Simulation summary

1. wurtzite AlN (P63mc), Ga on Al's site next to interstitial H, charge 0, spin 1/2, about Cs symmetry, nucleus: Al with 4 N at 1.88 to 1.90 Å, 3.97 Å from the atom with the most spin: PBEsol on HSE06 geometries (remark: this charge is never the stable one) e²qQ/h of ²⁷Al 1.79 MHz, ∫(ρ↑ − ρ↓) dV over the atom's Voronoi cell 0.012 electrons
2. alpha-Al2O3 (R-3c), Be on Al's site, charge +1, spin 1, about C1 symmetry, nucleus: Al with 6 O at 1.84 to 2.02 Å, 1.98 Å from the atom with the most spin: r2SCAN on HSE06 geometries e²qQ/h of ²⁷Al 4.43 MHz, ∫(ρ↑ − ρ↓) dV over the atom's Voronoi cell -0.011 electrons